Simulation summary

entrance-channel complex of the gas-phase RhCl(CO)2 + SiF4 → RhF(CO)2 + SiClF3 exchange reaction, singlet / ωB97M-V//ωB97X-D3(BJ) (remark: not checked against measurements) / ΔH_298 with respect to the isolated reactants: -41.0 kJ/mol
single Cl atom on free-standing 1L h-BN with a single B vacancy rimmed by 3 substitutional O atoms, where it lands / rev-vdW-DF2 on r2SCAN+rVV10 geometries / net magnetic moment: 1 μ_B
the reaction CH3N(CH3)CH2CHN(CH3)CH3* → CH3N(CH3)CHCH2* + N(CH3)2* on Ni/Si-terminated NiSi(010) (axes b < a < c) / r2SCAN+rVV10//rev-vdW-DF2 (remark: not checked against measurements) / reaction energy at infinite separation of the adsorbed species: -0.97 eV
a single Sb adatom on Mo(100) / transition-state theory on PBEsol (remark: the same calculation in r2SCAN+rVV10 missed its lab check on barriers) / adatom hop rate per path along the easy diffusion direction at 25 °C: 2.5e-10 s⁻¹ / adatom hop rate per path along the easy diffusion direction at 100 °C: 7e-06 s⁻¹ / adatom hop rate per path along the easy diffusion direction at 250 °C: 0.85 s⁻¹ / adatom hop rate per path along the easy diffusion direction at 400 °C: 560 s⁻¹
interstitially incorporated Bi in amorphous Ru70Ta30, relaxed from the largest voids, mean over sites / PBEsol on r2SCAN geometries (remark: the same calculation in r2SCAN missed its lab check; a learned potential made the glass; single hops understate the barrier to diffusion) / min Em (single hop): 1.71 eV
GaN(10-10) terminated by one OH per top Ga and one H per top N, after OH→Cl substitution of 1.0 per nm², 0.99 nm² cell / HSE06//r2SCAN+rVV10 / highest occupied state of the slab's upper half relative to the vacuum level: -7.36 eV / E_CBM − E_vac for the slab's top half: -3.53 eV
amorphous In2O3 (a-In2O3), O atom (of a hydroxyl; neighbours In at 2.28 Å (which has 7 O), In at 2.35 Å (6 O), In at 2.58 Å (4 O); H at 0.967 Å; 0.97 Å from the defect) at interstitial H (charge -1; as a hydroxyl; nearest metals In at 2.6 Å, In at 2.7 Å, In at 2.7 Å, In at 2.9 Å and In at 2.9 Å) / r2SCAN meta-GGA (remark: such values missed their lab check; a learned potential made the glass; metals trap two of the electrons, and in HSE06 such forms are almost never as stable as charge +1; includes a lasting rearrangement of the glass) / ¹⁷O quadrupole coupling constant (C_Q): -6.71 MHz / η (EFG): 0.45
homogeneous gas-phase ligand metathesis RuF5 + SiH3N(CH3)2 → Ru(N(CH3)2)F4 + SiH3F / r2SCAN-D4//ωB97X-D3(BJ) (remark: not checked against measurements) / enthalpy of activation at 298 K relative to the separated reactants on the quartet path: -169.5 kJ/mol
wurtzite AlN (P63mc), Ga on Al's site next to Y on Al's site, charge +1, spin 1/2, about C1 symmetry, nucleus: Al with 4 N at 1.85 to 1.90 Å, 5.23 Å from the atom with the most spin / r2SCAN on HSE06 geometries / ²⁷Al CQ: 2.37 MHz / spin density integrated over the atom's Voronoi cell: 0.000 electrons
bilayer of HfSSe (Se-Hf-S from the bottom) on GaSe with its upper layer shifted 5/12 of the cell's long diagonal from AbbA AcB stacking, sites lettered from the bottom, anions in capitals, strained to a common lattice, AbbA BaC is at 1/3 / r2SCAN+rVV10 (remark: not checked against measurements) / stacking energy relative to AbbA BaC: 5.69 meV per unit cell / interlayer distance between facing atomic planes: 3.330 Å / potential step (top vacuum minus bottom vacuum): 43.2 mV
isolated Bi adatom on clean, distorted cubic TaN(100) / transition-state theory on r2SCAN+rVV10 with rev-vdW-DF2's prefactor (remark: this method missed its lab check on barriers; the slab's magnetism may be an artefact; a soft, vacancy-free slab, unlike the real crystal) / rate constant k_hop(25 °C) per path, second easiest direction: 12000 s⁻¹ / rate constant k_hop(100 °C) per path, second easiest direction: 450000 s⁻¹ / rate constant k_hop(250 °C) per path, second easiest direction: 2.9e+07 s⁻¹ / rate constant k_hop(400 °C) per path, second easiest direction: 2.9e+08 s⁻¹
HfO2 (Pca21), interstitial Fe / r2SCAN with HSE06 band edges (remark: a lower state may be missing; less sure for a partly filled d or f shell; the host's gap may be too narrow) / transition level ε(−2/−1) measured from the VBM: 5.37 eV / transition level ε(−2/−1) measured down from the CBM: 0.72 eV
a-InZnO (In:Zn = 1:5), In atom (bonded to 4 O and 1 H; to 5 O without the defect; 2.03 Å from the defect) at an O vacancy holding one H (charge +1; as H on metal; the missing O was bonded to 2 In and 2 Zn; nearest metals Zn at 2.0 Å, Zn at 2.0 Å, In at 2.2 Å, In at 2.9 Å and Zn at 3.2 Å) / HSE06 on r2SCAN geometries (remark: such values missed their lab check, which had only other elements; a learned potential made the glass) / indium-115 quadrupolar coupling C_Q: -335 MHz
a single Sb adatom on monolayer MoTe2 / r2SCAN+rVV10 (remark: not checked against measurements) / Eb of the adatom relative to the free atom (negative = bound): -0.402 eV
a-InGaO (In:Ga = 3:1), O atom (bonded to 3 In; 1.97 Å from the defect) at interstitial H (charge +1; as a hydroxyl; nearest metals In at 2.4 Å, In at 2.6 Å, In at 2.6 Å, In at 2.8 Å and In at 2.9 Å) / r2SCAN meta-GGA (remark: such values missed their lab check; a learned potential made the glass) / ¹⁷O quadrupole coupling constant (C_Q): 5.32 MHz / η (EFG): 0.35
•Ga≡N3 defect near the interface of Si3N4 on polar-face GaN, 0.6 Å into the GaN from interface 1, the Ga face, (0001), of GaN against Si3N4, total charge 0, reaction: Ga• + HF → Ga-F + H / HISS (remark: one path at one site in one model; the released atom ends up bonded, not free; an end point may not be fully relaxed; the start is hardly a minimum; the climb out of an intermediate well exceeds this barrier; more than one step, with one saddle converged; not checked against measurements) / forward energy barrier: 0.04 eV
in-plane Se divacancy in free-standing monolayer 2H-MoSe2 / dielectric-dependent range-separated hybrid r2SCAN (remark: a charge is only barely stable; such values missed their lab check) / transition level ε(0/+1) measured from the VBM: 0.02 eV / transition level ε(0/+1) measured down from the CBM: 2.41 eV / ε(+1/0) − E_vac: -5.96 eV
CH3CH(CH3)NH2 adsorbed on Al/Cu-terminated η2-CuAl(001) (axes b < c < a) / optB88-vdW//rev-vdW-DF2 (remark: the same calculation in rev-vdW-DF2 missed its lab check on binding energies) / adsorption free energy in the harmonic approximation at 200 °C and 10 Pa: -0.19 eV / adsorption free energy in the harmonic approximation at 300 °C and 10 Pa: 0.06 eV / adsorption free energy in the harmonic approximation at 400 °C and 10 Pa: 0.31 eV
aqueous conversion of [Hf(C2H3NO2)(OH)4]²⁻ (distorted octahedral, singlet, ligand bound by 1 O on N and 1 carbonyl O) to [Hf(C2H4NO2)(OH)5]²⁻ (pentagonal bipyramidal, singlet, ligand bound by 1 O on N and 1 carbonyl O, protonated at amide N), balanced by liquid water; ligand, in any protonation state: acetohydroxamate / ωB97M-V/SMD//B3LYP-D4 with no outer waters (remark: not checked against measurements) / ΔG⦵ at 25 °C: 15.0 kJ/mol
carbon-depositing step CH3C(C)O* → CH3CO* + C* on the (111) face of platinum / rev-vdW-DF2 / length of the breaking C-C bond at the TS: 1.99 Å / magnitude of the TS imaginary frequency with the slab atoms held fixed: 371 1/cm / net Bader charge of the adsorbate at the transition state: -0.18 e / zero-point vibrational energy correction to the forward reaction barrier: -0.06 eV
bare Au(111), ordered monolayer of the carboxylic acid C13H10O2 (R-COOH → RCOO* + ½ H2, R = biphenyl-4-yl) / BEEF-vdW on rev-vdW-DF2 geometries (remark: not checked against measurements; without the herringbone reconstruction; a small difference, which magnifies errors) / reaction energy per additional molecule as coverage goes from 3.43 to 3.92 nm⁻² (negative if favourable): -0.6 eV / reaction energy per additional molecule as coverage goes from 3.92 to 4.58 nm⁻² (negative if favourable): -0.4 eV
α-alumina, platinum in an interstitial position, net spin 1 μB at charge -1 and 0 μB at charge -2, in a metastable form at charge -1 / DD-r2SCAN (remark: one charge is never the lowest (negative U)) / transition level ε(−2/−1) measured from the VBM: 5.51 eV / transition level ε(−2/−1) measured down from the CBM: 4.64 eV
gaseous HNsBu2, name: di-sec-butylamine / binary-encounter-Bethe (BEB) theory on G0W0 levels//ωB97X-D3(BJ) (remark: not checked against measurements) / electron kinetic energy at the ionisation cross-section peak (E_peak): 73 eV
interstitial H in amorphous In-Ge oxide (In:Ge = 5:1) / HISS (remark: a learned potential made the glass; the activation energy is too high, to judge by measurements on In-Ga-Zn oxides) / standard deviation over samples of the long-range migration barrier from the deepest site, charge +1: 0.16 eV
the gas-phase dissociative electron attachment e⁻ + CoFCl(tmeda) → CoCl(tmeda) + F⁻, tmeda: tetramethylethylenediamine / B2GP-PLYP-D3(BJ)//ωB97X-D3(BJ) (remark: not checked against measurements) / 0 K thermochemical threshold energy: 1.54 eV
cubic Y2O3 (Ia-3), Sb on Y's site, on the Y site with 6 O neighbours at a mean 2.28 Å, net spin 0 μB at charge +2 and 1 μB at charge +1 / DD-r2SCAN (remark: one charge is never the lowest (negative U); such values missed their lab check) / E(q = +2, Req of q = +1) − E(q = +2, Req of q = +2): 2.02 eV / HR factor, q = +2, starting at the q = +1 geometry: 34 / energy of the effective phonon mode at charge +2, 1D configuration coordinate for the +2/+1 transition: 58 meV / E(q = +1, Req of q = +2) − E(q = +1, Req of q = +1): 1.33 eV / HR factor, q = +1, starting at the q = +2 geometry: 28 / energy of the effective phonon mode at charge +1, 1D configuration coordinate for the +2/+1 transition: 43 meV
a-GaZnO (Ga:Zn = 5:1), O atom (bonded to 2 Ga and 1 Zn; 2.98 Å from the defect) at interstitial H (charge -1; as a hydroxyl; nearest metals Ga at 2.3 Å, Ga at 2.3 Å, Zn at 3.0 Å, Ga at 3.0 Å and Ga at 3.1 Å) / r2SCAN meta-GGA (remark: such values missed their lab check; a learned potential made the glass; the structure isn't a minimum in HSE06; metals trap two of the electrons) / ¹⁷O quadrupole coupling constant (C_Q): 5.88 MHz / η (EFG): 0.21
4H-silicon carbide, sulfur incorporated on the carbon sublattice adjacent to titanium incorporated on the silicon sublattice, 4H polytype, charge 0, spin 1, on the quasi-cubic site of C and the quasi-cubic site of Si, about C3v symmetry, nucleus: Ti with 4 C at 2.05 to 2.50 Å and 1 S at 2.31 Å, part of the defect and with the most spin / DD-PBE0 on HSE06 geometries (remark: transition-metal guests' couplings missed their lab check; the orbital term is left out, and may be large) / dipolar hyperfine constant T for ⁴⁷Ti (A∥ = a_iso + 2T): -4.36 MHz
gaseous CdI2, name: cadmium diiodide / binary-encounter-Bethe (BEB) theory on G0W0 levels//ωB97X-D3(BJ) (remark: not checked against measurements) / electron kinetic energy at the ionisation cross-section peak (E_peak): 58 eV
a-SiO2 with 4.1 OH/nm², reaction O-H* + O-WCl5* → (O)2WCl4* + HCl (later ligand exchange; following O-H* + WCl6 → O-WCl5* + HCl; the grafted W is bonded to one O of the surface), 1.45 nm² cell / r2SCAN+rVV10 (remark: one patch of a glass that a learned potential made) / net charge of the reacting O atom from Bader analysis of the transition state: -1.45 e / net charge of the reacting H atom from Bader analysis of the transition state: 0.60 e / net charge of the reacting W atom from Bader analysis of the transition state: 2.69 e / net charge of the reacting Cl atom from Bader analysis of the transition state: -0.64 e
β-Si3N4(0001) with 6.0 NH2 and 6.0 NH per nm², Si atom (in Cl2H3N2Si; bonded to N and 2 Cl, and to N of the surface) of the adsorbed product of the step N-SiCl3* + N2H4 → N-SiCl2(NHNH2)* + HCl (earlier: SiCl4 binds at N-H and loses Cl as HCl), coverage 0.67 per nm² / r2SCAN ΔSCF on r2SCAN+rVV10 geometries (remark: its lab check passed, but had no case like this; the product may have lower forms) / BE(Si 2p3/2) relative to E_vac of the surface prior to adsorption (single-line experimental calibration): 106.72 eV / Si 2p3/2 CLS relative to the substrate component: 2.05 eV / initial-state component of the Si 2p3/2 binding energy shift with respect to the substrate line: 1.68 eV / Si 2p3/2 core-level shift from the substrate line (final-state part only): 0.37 eV
the product complex of the gas-phase abstraction Al(C2H5)3 + O → Al(C2H4)(C2H5)2 + OH, triplet / ωB97M-V//ωB97X-D3(BJ) (remark: not checked against measurements) / ΔH_298 with respect to the isolated reactants: -287.9 kJ/mol